Simulation summary

At the r²SCAN level, Y-substituted cubic SrTiO₃ (Pm-3m) ([Y] = 2.1×10²¹ cm⁻³, 12.5% of Sr sites) (neutral dopants arranged periodically, fixed undoped r2SCAN cell, without spin-orbit interaction) (remark: the same calculation in HSE06 missed its lab check; forms that distort the whole host were lower) shows a computed band gap change of the undoped host at the same electron concentration in a jellium background of 0.177 eV, an optical effective mass for the same electron doping modelled by a uniform neutralising background instead of dopants of 0.790 m0 and a bare plasma energy of the jellium-doped host at the same electron density of 1.91 eV.

According to r²SCAN, W-substituted cubic SrTiO₃ (Pm-3m) ([W] = 2.1×10²¹ cm⁻³, 12.5% of Ti sites) (neutral dopants arranged periodically, fixed undoped r2SCAN cell, without spin-orbit interaction) (remark: the same calculation in HSE06 missed its lab check) has a computed band gap change of the undoped host at the same electron concentration in a jellium background of 0.352 eV, an optical effective mass for the same electron doping modelled by a uniform neutralising background instead of dopants of 0.859 m0 and a bare plasma energy of the jellium-doped host at the same electron density of 2.59 eV.

At the r²SCAN level, BP (F-43m) with C on 6.25% of the B sites (2.7×10²¹ cm⁻³) (periodic array of neutral dopants, at the undoped r2SCAN lattice, no spin-orbit coupling) (remark: the same calculation in HSE06 missed its lab check) shows a computed band gap change of the undoped host at the same electron concentration in a jellium background of -0.020 eV, an optical effective mass for the same electron doping modelled by a uniform neutralising background instead of dopants of 0.443 m0 and a bare plasma energy of the jellium-doped host at the same electron density of 2.89 eV.

According to r²SCAN, α-Ga2O3 (R-3c) with Zr on 1.56% of the Ga sites (6.5×10²⁰ cm⁻³) (periodic array of neutral dopants, at the undoped r2SCAN lattice, no spin-orbit coupling) (remark: the same calculation in HSE06 missed its lab check) has a computed band gap change of the undoped host at the same electron concentration in a jellium background of -0.009 eV, an optical effective mass for the same electron doping modelled by a uniform neutralising background instead of dopants of 0.373 m0 and a bare plasma energy of the jellium-doped host at the same electron density of 1.55 eV.

According to r²SCAN, F-43m BAs with [Be_B] = 1.1×10²¹ cm⁻³ (3.12% of B sites) (neutral dopants arranged periodically, fixed undoped r2SCAN cell, without spin-orbit interaction) (remark: the same calculation in HSE06 missed its lab check) has a computed shift in band-gap energy when the undoped host is given as many holes, balanced by a uniform negative background charge of 0.019 eV, a m*_opt (undoped host + jellium, same hole concentration) of 0.348 m0 and an unscreened plasma energy of the undoped host at the same hole concentration with a jellium background of 2.13 eV.

At the LAK on r2SCAN geometries level, AlP:Se (F-43m, N_Se = 3.8×10²⁰ cm⁻³, 1.56% of P sites) (neutral dopants arranged periodically, fixed undoped r2SCAN cell, without spin-orbit interaction) (remark: the same calculation in HSE06 missed its lab check) shows a computed band gap change of the undoped host at the same electron concentration in a jellium background of -0.001 eV, an optical effective mass for the same electron doping modelled by a uniform neutralising background instead of dopants of 0.419 m0 and a bare plasma energy of the jellium-doped host at the same electron density of 1.12 eV.

According to r²SCAN, BAs:Zn (F-43m, N_Zn = 5.7×10²⁰ cm⁻³, 1.56% of B sites) (neutral dopants arranged periodically, fixed undoped r2SCAN cell, without spin-orbit interaction) (remark: the same calculation in HSE06 missed its lab check) has a computed shift in band-gap energy when the undoped host is given as many holes, balanced by a uniform negative background charge of 0.009 eV, a m*_opt (undoped host + jellium, same hole concentration) of 0.327 m0 and an unscreened plasma energy of the undoped host at the same hole concentration with a jellium background of 1.55 eV.

At the r²SCAN level, GaP (F-43m) with Zn on 1.56% of the Ga sites (3.9×10²⁰ cm⁻³) (periodic array of neutral dopants, at the undoped r2SCAN lattice, no spin-orbit coupling) (remark: the same calculation in HSE06 missed its lab check) shows a computed shift in band-gap energy when the undoped host is given as many holes, balanced by a uniform negative background charge of 0.012 eV, a m*_opt (undoped host + jellium, same hole concentration) of 0.441 m0 and an unscreened plasma energy of the undoped host at the same hole concentration with a jellium background of 1.10 eV.

At the TASK on r2SCAN+rVV10 geometries level, 2H-MoS2 (P63/mmc) with N on 2.08% of the S sites (7.7×10²⁰ cm⁻³) (bulk layered crystal, periodic array of neutral dopants, at the undoped r2SCAN+rVV10 lattice, no spin-orbit coupling) (remark: the same calculation in HSE06 missed its lab check; the band edge that is followed isn't the host's outermost in this method) shows a computed shift in band-gap energy when the undoped host is given as many holes, balanced by a uniform negative background charge of 0.007 eV.

According to HSE06 on r2SCAN geometries, substitutionally Se-doped InAlP₂ (P-4m2, 3.12% of P sites, 6.8×10²⁰ cm⁻³) (ordered alloy, neutral dopants in a periodic supercell, undoped r2SCAN lattice parameters, without SOC) (remark: this method missed its lab check) has a computed band gap change of the undoped host at the same electron concentration in a jellium background of -0.042 eV.

At the r2SCAN on r2SCAN+rVV10 geometries level, γ-InSe (R3m) with Si on 2% of the In sites (3.4×10²⁰ cm⁻³) (bulk layered crystal, periodic array of neutral dopants, site beside 3 Se and 1 In (in its layer's lower half, along z), at the undoped r2SCAN+rVV10 lattice, site symmetry 3m, no spin-orbit coupling) (remark: the same calculation in HSE06 missed its lab check; another form is close in energy, and other methods may prefer it) shows a computed band gap change of the undoped host at the same electron concentration in a jellium background of -0.003 eV.

According to TASK on r2SCAN geometries, F-43m SiGe with [Cd_Ge] = 1.5×10²¹ cm⁻³ (6.25% of Ge sites) (ordered alloy, neutral dopants in a periodic supercell, undoped r2SCAN lattice parameters, without SOC) (remark: the same calculation in HSE06 missed its lab check) has a computed shift in band-gap energy when the undoped host is given as many holes, balanced by a uniform negative background charge of 0.070 eV, a m*_opt (undoped host + jellium, same hole concentration) of 0.367 m0 and an unscreened plasma energy of the undoped host at the same hole concentration with a jellium background of 3.32 eV.

At the r²SCAN level, In₂O₃ (cubic, Ia-3) with a substitutional Sb content of 4.8×10²⁰/cm³ (1.56% of In lattice sites) (periodically repeated neutral dopants, site with 6 O neighbors, r2SCAN lattice constants of the pristine host, no SOC) (remark: the same calculation in HSE06 missed its lab check) shows a computed band gap change of the undoped host at the same electron concentration in a jellium background of -0.020 eV, an optical bandgap increase of the undoped host with as many excess electrons in a homogeneous neutralizing background of 1.206 eV, an optical effective mass for the same electron doping modelled by a uniform neutralising background instead of dopants of 0.388 m0 and a bare plasma energy of the jellium-doped host at the same electron density of 1.84 eV.

At the LAK on r2SCAN geometries level, GaP:Ge (F-43m, N_Ge = 7.7×10²⁰ cm⁻³, 3.12% of P sites) (neutral dopants arranged periodically, fixed undoped r2SCAN cell, without spin-orbit interaction) (remark: the same calculation in HSE06 missed its lab check) shows a computed shift in band-gap energy when the undoped host is given as many holes, balanced by a uniform negative background charge of 0.021 eV, a m*_opt (undoped host + jellium, same hole concentration) of 0.489 m0 and an unscreened plasma energy of the undoped host at the same hole concentration with a jellium background of 1.48 eV.

At the LAK on r2SCAN geometries level, ZnSe:I (F-43m, N_I = 3.4×10²⁰ cm⁻³, 1.56% of Se sites) (neutral dopants arranged periodically, fixed undoped r2SCAN cell, without spin-orbit interaction) (remark: the same calculation in HSE06 missed its lab check) shows a computed band gap change of the undoped host at the same electron concentration in a jellium background of -0.003 eV, an optical bandgap increase of the undoped host with as many excess electrons in a homogeneous neutralizing background of 0.874 eV, an optical effective mass for the same electron doping modelled by a uniform neutralising background instead of dopants of 0.312 m0 and a bare plasma energy of the jellium-doped host at the same electron density of 1.23 eV.

According to HSE06 on r2SCAN geometries, InN (P63mc) with Se on 2.78% of the N sites (8.9×10²⁰ cm⁻³) (periodic array of neutral dopants, at the undoped r2SCAN lattice, no spin-orbit coupling) (remark: this method missed its lab check) has a computed band gap change of the undoped host at the same electron concentration in a jellium background of -0.088 eV, an optical bandgap increase of the undoped host with as many excess electrons in a homogeneous neutralizing background of 1.678 eV, an optical effective mass for the same electron doping modelled by a uniform neutralising background instead of dopants of 0.381 m0 and a bare plasma energy of the jellium-doped host at the same electron density of 1.80 eV.